Computed values

Formula	Space group	System	Method	Mean atomic volume [Å^3/atom]
orthorhombic PbSnTeSe	Pmm2, #25	uniaxial [100] strain of -1.5%	HSE06	31
orthorhombic InAlN$_{2}$	Pca2$_{1}$, #29	-	LDA	12
rhombohedral Nb$_{3}$Ru$_{2}$Mo$_{2}$	R-3m, #166	-	r2SCAN	16
tetragonal Hg$_{3}$SeTe$_{2}$	I-4m2, #119	-	LDA	31
orthorhombic Cd$_{3}$Hg$_{2}$Se$_{5}$	Imm2, #44	-	PBEsol	29
monoclinic PdFe$_{8}$Pt$_{3}$	P2/m, #10	-	r2SCAN	13
Fe2PdAlC	P4/mmm	-	PET-OMat-S (machine-learned potential)	12
hexagonal CuCoAl	P-62m, #189	-	SevenNet-l3i5 (machine-learned potential)	12